Simulation summary

| Formula | Case | Functional | Remark | Result |
|---|---|---|---|---|
| amorphous InGaZnO4 | Ga atom (bonded to 4 O; 3.71 Å from the defect) at an O vacancy holding two H (charge +2; as one H on metal and a hydroxyl; the missing O was bonded to 2 Ga and 1 Zn; nearest metals Ga at 1.8 Å, Ga at 1.9 Å, Zn at 2.5 Å, Zn at 3.9 Å and Ga at 3.9 Å) | r²SCAN | not checked against measurements; a learned potential made the glass; without the cell's charged background, about 0.2 eV higher per unit of positive charge; with the core hole its sign may differ | initial-state gallium 1s core-electron binding energy minus its mean value in the film without defects -0.07 eV; initial-state ΔBE(Ga 1s) vs. the same atom without the defect -0.27 eV |
| W(NtBu)2(NMe2)2 adsorbed on α-cristobalite SiO2(101) with 4.9 Si-CH3 per nm² | coverage 0.61 per nm², intact | r2SCAN+rVV10 | - | nearest nonbonded approach of adsorbate W to surface H 3.49 Å |
| baddeleyite (zirconium oxide) | C_i diffusion, path: the lowest for long-range travel along one line, charge +4 | r²SCAN | a rival form or path lies close; not checked against measurements | ΔP_min, lowest principal value of the transition-state elastic dipole tensor less the orientational average of the ground-state one (P > 0 for expansion) -20.5 eV; middle eigenvalue of ΔP = P_saddle − ⟨P_ground state⟩, with ⟨ ⟩ the average over orientations (positive for lattice expansion) -9.8 eV; ΔP_max, largest principal elastic dipole of the transition state after subtracting the orientation-averaged ground-state dipole (positive for dilatation of the crystal) 13.1 eV |
| chlorine-covered silicon (001)-2×1 surface containing rebonded SB steps | reaction GeH4(g) + Cl* → H* + GeH3Cl(g) (exchange with a surface group; the two bonds swap partners) at a surface Si atom that is rebonded to a step, 4.73 nm² cell | HSE06-D3(BJ)//r2SCAN+rVV10 | not checked against measurements | E_ads before reaction (negative = bound) -0.32 eV; reaction energy from separated reactants to separated products 0.26 eV; product-complex energy relative to the separated reactants (products adsorbed, not yet desorbed) 0.01 eV; E_des of the gaseous product 0.25 eV |